Crystal	Space group	Case	Method	Remark	Result	experiment
(111) Ag surface	-	16.8-Å-thick slab	LDA	-	vacuum work function 4.93 eV	work function 4.5 eV (single crystal, (111) face, 298 K, UPS secondary electron cutoff)
Cu3Ga	P63/mmc	(0001) surface, 6.4 Å film	revPBE+D3(BJ)	-	computed bandgap energy 0.00 eV	-
TlGaSeTe	P63mc	sheet, 1 layer	PBE+D3(BJ)	-	average distance from each atom to its closest neighbor 2.656 Å; height difference Δz between the highest and lowest atoms 5.305 Å; a-axis length 4.063 Å	-
SnGe	F-43m	neutral Sn vacancy, 32-atom cell, Sn-rich	PET-MAD-S 1.6 (machine-learned potential)	-	ΔEf 2.92 eV	-
IrCuAl4	I422	-	PET-MAD-S 1.6 (machine-learned potential)	without LO-TO splitting	highest optical phonon frequency at Γ 342 cm^-1	-
In3GaAs2Sb2	Cm	-	r2SCAN	-	cell volume per atom 30.2 Å³/atom	-
(010) Ga surface	Cmce	15.6-Å-thick slab	PBE	-	vacuum work function 4.50 eV	Ga (Cmce): work function 4.1 eV
ScMg2	I4_1/amd	In substituting for Mg (In_Mg) (next to 7 Mg and 7 Sc), 6.25% In-doped	PBE	-	N(E) within ~0.4 eV of EF 0.890 states/eV per atom	-
K3TaO8	I-42m	neutral O monovacancy (V_O) (5-fold site), 24-atom supercell, elemental reference states	r2SCAN	-	ΔEf -0.05 eV	-
(010) Ge2BiSbTe5 surface	Cm	9.1-Å-thick slab	PBEsol	-	surface formation energy 0.23 J m-2	-
β-Si3N4	P63/m	neutral N interstitial, 28-atom cell	r²SCAN+D3(BJ)	-	total magnetic moment per cell 1 μB; largest atomic spin magnetic moment 0.317 μB	-
In3PAs2	Imm2	-	PET-OMAD-S (machine-learned potential)	-	cell volume per atom 27.3 Å³/atom	-
B20 MnSi	P213	(001) surface, 4.5 Å film	MACE-MPA-0 (machine-learned potential)	-	surface formation energy 1.83 J m-2	-
HfTiSi2	Pmc2_1	-	PBE	-	N(E) within ~0.2 eV of EF 0.280 states/eV per atom	-
(010) alpha-PbF2 surface	Pnma	7.7-Å-thick slab	PBE	-	computed smallest valence-to-conduction band gap at the same k-point 4.362 eV	bulk PbF2 (cubic, Fm-3m): band gap 5.0 eV
Ru2Rh	Cmcm	-	r2SCAN	-	N(E) within ~0.2 eV of EF 0.793 states/eV per atom	-
BiSb3Se2Te4	Cm	neutral Te monovacancy (V_Te) (site 3 of 4), 30-atom supercell, elemental reference states	optB88-vdW	doubtful: it includes the strain energy of another functional's geometry	ΔEf 1.38 eV	-
chalcopyrite AgInS2	I-42d	neutral Ag vacancy, 32-atom cell, from the pure elements	WC	doubtful: it includes the strain energy of another functional's geometry	ΔEf 1.13 eV	-
GeSi3C3Sn	P3m1	In substituting for Ge (In_Ge), substitution level 1/4	PBE+D3(BJ)	doubtful: it includes the strain energy of another functional's geometry	substitution energy E_sub 0.16 eV	-
Sc4IrCuAl2	R-3m	biaxial ε∥ = +0.5% in (0001) ∥ {111}_cubic	PBE	-	a-axis length 4.713 Å; lattice parameter c 22.92 Å	-
corundum (Al2O3)	-	(10-11) surface plane, 9.9-Å-thick slab	PBE	-	E_vac − E_VBM 7.09 eV	-
MgZnSiO4	Imma	-	PBEsol+D3(BJ)	doubtful: it includes the strain energy of another functional's geometry	ΔEf -2.44 eV per atom	-
TiTa	Cmmm	(010) surface, 18.6 Å film	PBE	-	N(E) within ~0.2 eV of EF 1.794 states/eV per atom	-
(11-20) MgZnO2 surface	P3m1	8.2-Å-thick slab	rigid-ion Morse (force field)	-	surface formation energy 1.27 J m-2	-
BN	-	C substituting for N (C_N) in a sheet, 11.1% C-doped	PBEsol	-	conduction band minimum below the vacuum level 5.13 eV	-
LiPd2Sn	Fm-3m	-	r2SCAN	-	N(E) within ~0.4 eV of EF 0.383 states/eV per atom	-
(110) zinc-blende AlP surface	-	5.8-Å-thick slab	PW91	-	E_vac − E_VBM 5.60 eV	-
(11-20) MgZn3S2Se2 surface	P3m1	8.0-Å-thick slab	PBEsol+D3	-	conduction band minimum below the vacuum level 3.37 eV	-
SmY	P-6m2	neutral Y monovacancy (V_Y) (site 1 of 2), supercell size: 32 atoms, chemical potential limit: Sm-rich	SevenNet-0 (machine-learned potential)	-	ΔEf 0.95 eV	-
TiMoS2Te2	P3m1	Sb substituting for S (Sb_S) (next to 3 Mo), substitution level 1/8	LDA	doubtful: it includes the strain energy of another functional's geometry	substitution energy E_sub 1.89 eV	-
AlVSe4	P2/m	-	LDA (VWN)	-	N(E) within ~0.2 eV of EF 0.476 states/eV per atom; largest atomic spin magnetic moment 0.000 μB	-
D022 ZrAl3	I4/mmm	Ga substituting for Al (Ga_Al) (site 2 of 2), substitution level 1/27	PBEsol	doubtful: it includes the strain energy of another functional's geometry	substitution energy E_sub -0.06 eV	-